Hf3Mg5 (No. 123), (110) face, 6.6 Å slab by DFT-r2SCAN -> N(E) within ~0.2 eV of E_F 0.901 states/eV per atom